Simulation summary

Q: What does WC give for Zr2WMo [P4mm]?
A: The volume is 18 Å³ per atom.

Q: What does PET-MAD-S 1.6 (machine-learned potential) give for Pt₅CuP [P4/mmm, No. 123] (+1.5% equibiaxial strain in (001))?
A: The volume is 15 Å³ per atom.

Q: What does PBEsol0 give for TlIn₄I₅ [R-3m, No. 166]?
A: The volume is 41 Å³ per atom.

Task: estimate the r²SCAN result for InAl₂C [P6₃/mmc, No. 194] (at 2 GPa).
Answer: volume 14 Å³ per atom